Simulation summary

A surface Ta atom (bonded to 5 N, and to O of the adsorbate; 0.7 Å below the adsorbate-free surface's top heavy atom; one of 2 alike) beside intact adsorbed W(CO)6 on clean, distorted cubic TaN(100) surface (coverage 0.65 per nm²) was studied in RPBE ΔSCF on r²SCAN+rVV10 geometries (remark: its lab check passed, but had no case like this; the thin slab distorts; the surface is metastable, as it has a lower form; a lower magnetic state wasn't used; the slab is probably too thin, so it may be 0.4 eV off; its calibration, in a metal, may not carry over), where its Ta 4f7/2 core-level binding energy relative to EF (calibrated against one experimental peak) equals 23.94 eV. A surface Ta atom (bonded to 10 Ta, and to Si of the adsorbate; level with the adsorbate-free surface's top heavy atom) beside reacted SiMe3Cl (split into C3H9Si (on Ta) and Cl (on Ta)) on bare (110)-oriented tantalum surface (coverage 0.81 per nm²) was studied in r²SCAN ΔSCF on r²SCAN+rVV10 geometries (remark: its lab check passed, but had no case like this; other products may be lower), where its Ta 4f7/2 core-level binding energy relative to EF (calibrated against one experimental peak) equals 21.87 eV, its XPS chemical shift of Ta 4f7/2 from the substrate component equals 0.30 eV, its initial-state part of BE(Ta 4f7/2) − BE(substrate Ta 4f7/2) equals 0.37 eV and its final-state contribution to the Ta 4f7/2 core-level shift relative to the substrate peak equals -0.07 eV. Within r²SCAN ΔSCF on r²SCAN+rVV10 geometries, a surface Ta atom (bonded to 5 O, and to O of the adsorbate; 1.9 Å below the adsorbate-free surface's top heavy atom) beside reacted acetic acid (split into C2H3O2 (on Ta) and H (on O)) on Ta₂O₅ (amorphous, 4.7 surface OH per nm²) (coverage 0.79 per nm²) (remark: its lab check passed, but had no case like this; one small patch, and a learned potential made the glass; the surface is metastable, as it has a lower form; its calibration, in a metal, may not carry over; other products may be lower; less sure for a transition metal in a compound) is found to have a Ta 4f7/2 binding energy (referenced to the vacuum level of the adsorbate-free surface, calibrated to one measured line) of 31.19 eV. Within PBEsol ΔSCF on r²SCAN+rVV10 geometries, a Ta atom (in C8H23N4Ta; bonded to 4 N, and to O of the surface) of the adsorbed product of the step O-Ta(NMe2)4* + H → O-Ta(NMe2)3(NMeCH2)* + H2 (earlier: Ta(NMe2)5 binds at O-H and loses NMe2 as HNMe2) on silanol-terminated SiO₂ (α-cristobalite, (101) face) with 4.9 single ≡Si–OH sites per nm² (coverage 0.61 per nm²) (remark: its lab check passed, but had no case like this; its calibration, in a metal, may not carry over; the product may have lower forms; less sure for a transition metal in a compound) is found to have a Ta 4f7/2 binding energy (referenced to the vacuum level of the adsorbate-free surface, calibrated to one measured line) of 29.38 eV. Within HSE06 ΔSCF on r²SCAN+rVV10 geometries, a Ta atom (in C8H24N4Ta; bonded to 4 N, and to N of the surface) of reacted Ta(NMe2)5 (split into C8H24N4Ta (on Al and N) and C2H6N (on Al)) on bare AlN(101̄0) surface (coverage 0.59 per nm²) (remark: its lab check passed, but had no case like this; its calibration, in a metal, may not carry over; other products may be lower; less sure, as electrons probably drifted into a level that the hole pulls down; less sure for a transition metal in a compound) is found to have a Ta 4f7/2 binding energy (referenced to the vacuum level of the adsorbate-free surface, calibrated to one measured line) of 31.04 eV. A Ta atom (in C8H24N4Ta; bonded to 4 N, and to 2 Ni of the surface) of reacted Ta(NMe2)5 (split into C8H24N4Ta (on Ni and Si) and C2H6N (on Ni and Si)) on bare NiSi(010), in the setting Pnma, whose b is the shortest axis (coverage 0.44 per nm²) was studied in r²SCAN ΔSCF on r²SCAN+rVV10 geometries (remark: its lab check passed, but had no case like this; the thin slab distorts; the surface is metastable, as it has a lower form; its calibration, in a metal, may not carry over; other products may be lower; less sure for a transition metal in a compound), where its Ta 4f7/2 core-level binding energy relative to EF (calibrated against one experimental peak) equals 24.29 eV. A Ta atom (bonded to 5 Cl, and to 4 Al of the surface) of intact adsorbed TaCl5 on bare Al(111) (coverage 0.91 per nm²) was studied in r²SCAN ΔSCF on r²SCAN+rVV10 geometries (remark: its lab check passed, but had no case like this; its calibration, in a metal, may not carry over; less sure for a transition metal in a compound), where its Ta 4f7/2 core-level binding energy relative to EF (calibrated against one experimental peak) equals 23.97 eV.